DFT results

Task: estimate the DFT-LDA result for PdPtSi₂(0 1 0) surface (No. 26) (thickness t = 17.8 Å).
Answer: specific surface energy 2.4 J m⁻²

Q: What does DFT-LDA give for a sheet of O₄SSeTiZr (remark: doubtful)?
A: The CBM depth below vacuum is 5.3 eV.

Q: What does DFT-LDA give for MgSe₂Zn(11-20) surface (No. 156) (thickness t = 8.2 Å)?
A: The calculated direct gap Eg,dir is 2.308 eV.

Q: What does DFT (PBE) give for the point defect Ga_{Sn} in a sheet of CuO₂Sn (11.1% Ga-doped)?
A: The thickness between the outermost atoms is 1.734 Å, the average of the 4 shortest interatomic distances from the doping site is 1.907 Å and the areal strain based on area per atom is 1.093 %.

Q: What does revPBE give for Co₃NiSi₈ (No. 47)?
A: The D(E) averaged from about 0.4 eV below to about 0.4 eV above EF is 0.269 states/eV per atom.

Q: What does DFT (PBE) give for a sheet of GaS?
A: The CBM depth below vacuum is 3.5 eV.

Q: What does DFT (PBEsol) give for Ag₂Th(11-20) surface (No. 191) (thickness t = 7.2 Å)?
A: The vacuum work function is 3.8 eV.

Q: What does DFT (PBEsol) give for Al₂As₃In₂P (No. 25)?
A: The bulk modulus B is 67 GPa.

Task: estimate the HSE06@PBE result for trigonal potassium fluorogermanate(10-10) surface (thickness t = 4.9 Å).
Answer: CBM depth below vacuum 0.9 eV

Q: What does rSCAN give for the (110) surface of LiBi (P4/mmm) (11.8 Å film) (remark: doubtful)?
A: The D(E) averaged from about 0.2 eV below to about 0.2 eV above EF is 0.308 states/eV per atom.

Q: What does PBE+D3(BJ) give for a sheet of Hf₂Se₆Zr (No. 12) (1 monolayer)?
A: The CBM depth below vacuum is 5.0 eV.

Task: estimate the HSE06@PBE result for a sheet of BiSbSeTe2 (C2/m) (1 layer).
Answer: calculated E_gap 1.1 eV

Q: What does DFT (PBE) give for a sheet of TiSn2Se6 (C2/m) (2 layers)?
A: The calculated E_gap is 0.0 eV.

Q: What does PBE+D3(BJ) give for a sheet of Bi₂SSb₂Se₃Te₂ (No. 6) (layer count 2) (remark: doubtful)?
A: The CBM depth below vacuum is 4.6 eV.

Task: estimate the PET-MAD-S 1.6 (machine-learned potential) result for C₅W₆ (No. 12).
Answer: GH 178.9 GPa and E_Hill 460.9 GPa

Task: estimate the DFT (PBEsol) result for the (010) surface of VMo3 (Cmmm) (6.6 Å film).
Answer: specific surface energy 3.2 J m⁻²

Task: estimate the DFT (PBEsol) result for a (100) film of Ni₃Pt₂ (~8 Å slab cut parallel to the {211} planes of the cubic parent structure).
Answer: D(E) averaged from about 0.2 eV below to about 0.2 eV above EF 1.700 states/eV per atom, spin polarization near EF -69.72 % and largest local magnetic moment (spin contribution) 0.881 Bohr magnetons

Q: What does DFT (PBE) give for the (110) surface of Ni2ZnGa (P4/mmm) (6.1 Å film)?
A: The vacuum work function is 4.8 eV.

Q: What does PET-OMAD-S+D3(BJ) (machine-learned potential) give for Bi₄Se₂Te (No. 12) (remark: doubtful)?
A: The ΔE_mix vs. R-3m Bi₄Te₃ and R-3m Bi₄Se₃ is 12.98 meV/atom.

Task: estimate the DFT-LDA result for N₅Ti₄V(0 0 1) surface (No. 71) (thickness t = 14.8 Å).
Answer: vacuum work function 3.5 eV

Task: estimate the DFT (PBEsol) result for CaMnZn₂(1 0 0) surface (No. 129) (thickness t = 6.1 Å).
Answer: net magnetization 0.6 μB/atom

Q: What does DFT-LDA give for WC-type vanadium mononitride?
A: The mean magnitude of the group velocity on the Fermi surface is 2.576 10⁵ m/s.

Task: estimate the TPSS result for CHfN₂Ti₂ (No. 164).
Answer: D(E) averaged from about 0.4 eV below to about 0.4 eV above EF 0.322 states/eV per atom

Task: estimate the rev-vdW-DF2 result for a sheet of S₂Sn₃ (No. 11) (1 monolayer) (remark: doubtful: the k-mesh, or the interpolation on it, may be too coarse).
Answer: D(E) averaged from about 0.2 eV below to about 0.2 eV above EF 0.234 states/eV per atom